Q: What does r2SCAN+rVV10 give for Sn$_4$PTe$_2$Se (P2/m)?
A: The resistivity times mean free path along worst axis is 28.9 ×10⁻¹⁶ Ω m².

Task: estimate the r²SCAN result for NASICON-type NaHf$_2$(AsO$_4$)$_3$.
Answer: volume 15 Å³/atom

Task: estimate the r2SCAN+rVV10 result for Tl$_2$AgSbSe$_4$ (C2).
Answer: nearest neighbours (Sb–Se) 2.50 Å, nearest neighbours (Ag–Se) 2.56 Å and nearest neighbours (Tl–Se) 3.17 Å

Q: What does r²SCAN give for YMg$_{14}$Zr (P$\bar{6}$m2)?
A: The electrons per atom (filled shells, Y 4d) is 3.1, the band centre from the Fermi level (filled shells, Y 4d) is -1.25 eV, the electrons per atom (filled shells, Zr 4d) is 3.9 and the band centre from the Fermi level (filled shells, Zr 4d) is -1.11 eV.

Task: estimate the r2SCAN+rVV10 result for SnSb$_{11}$ (P3m1).
Answer: mean Bader charge (Sn) 0.26 e and mean Bader charge (Sb) -0.02 e

Q: What does r²SCAN give for Ba$_2$Sr$_7$Ca$_2$ (C2/m)?
A: The formation energy is 0.1 eV/atom.

Task: estimate the HSE06 result for MgGaCrO$_4$ (P4$_1$22).
Answer: sizes of the largest moments within atomic spheres (Cr) 2.48 μB

Task: estimate the r2SCAN+rVV10 result for AgRhCl$_4$ (C2/m).
Answer: calculated least direct gap 1.06 eV

Task: estimate the r²SCAN result for Nb$_3$B$_2$ (P4/mbm).
Answer: elastic constant (C11) 508 GPa, elastic constant (C12) 112 GPa, elastic constant (C13) 131 GPa, elastic constant (C33) 447 GPa, elastic constant (C44) 184 GPa and elastic constant (C66) 152 GPa

Task: estimate the r2SCAN+U result for NiSn(BO$_3$)$_2$ (R$\bar{3}$).
Answer: sizes of spin moments (with spin-orbit coupling, Ni) 1.74 μB and net spin moment (with spin-orbit coupling) 2.00 μB per formula unit

Task: estimate the r2SCAN+U result for nickel ultraphosphate (NiP$_4$O$_{11}$) (P$\bar{1}$).
Answer: mean Bader basin volume (Ni) 8.9 Å³, mean Bader basin volume (P) 2.9 Å³ and mean Bader basin volume (O) 15.9 Å³

Q: What does r2SCAN+rVV10 give for Nb$_2$RhSe$_6$ (C2/m)?
A: The mean interband ε2 from 800 to 2500 nm is 8.8.